First-principles data

compound, space group, case, theory, work function φ [eV]
Si2Te, Cmcm, "sheet, 3 layers", rVV10, 4.11